First-principles data

Formula, Space group, System, Theory, Work function Φ [eV]
Ti4Nb4Rh(100), #139, 9.6 Å thick layer, HSE06, 3.31